Calculated properties

According to r²SCAN, Mg2ScTi3S8 (R-3m) (remark: the magnetic order is undecided) has a net magnetization of 0.0 Bohr magnetons per atom.

At the r²SCAN+rVV10 level, Cu$_2$MoTe$_5$ (P1) shows a V/N of 26 Å^3/atom.